Relaxed structures from a DFT study of these cases:
- the sublimation Cu3(C5H7N2)3(s) → Cu3(C5H7N2)3(g) (C5H7N2 has SMILES Cc1cc(C)[n-]n1); molecular crystal
- the sublimation 1/3 Cu3(C5H7N2)3(s) → CuC5H7N2(g) (C5H7N2 has SMILES Cc1cc(C)[n-]n1); molecular crystal
- solid Cu3(C5H7N2)3 (C5H7N2 has SMILES Cc1cc(C)[n-]n1); molecular crystal
- gaseous Cu3(C5H7N2)3 (C5H7N2 has SMILES Cc1cc(C)[n-]n1)
- gaseous CuC5H7N2, the monomer of Cu3(C5H7N2)3 (C5H7N2 has SMILES Cc1cc(C)[n-]n1)

They can include metastable forms, forms that only their symmetry keeps from distorting, and reference structures, such as a clean host or a free molecule. Many lattices were held, and may come from another functional.

A free molecule (5 C, 1 Cu, 7 H and 2 N atoms), relaxed in rev-vdW-DF2:
15
pbc="F F F"
H 0.974 0.636 -1.469
H 1.761 1.189 2.456
H 1.608 2.383 1.14
H 2.772 1.052 0.994
H -2.189 -1.879 -1.491
H -0.751 -1.684 -2.526
H -1.926 -0.362 -2.392
Cu -1.941 -0.303 2.178
N -0.107 -0.297 1.492
C 0.417 0.256 -0.616
C 0.714 0.463 0.741
C -0.68 -0.62 -0.652
N -0.993 -0.986 0.606
C 1.769 1.317 1.365
C -1.426 -1.164 -1.827
